Calculated properties

DFT-PBEsol predicts that AgRuAu2 (I-4m2) has a net magnetization of 0.42 μB per atom.
DFT-PBEsol predicts that TaPt$_{2}$ (Cmcm) has a heat of formation of -0.76 eV/atom.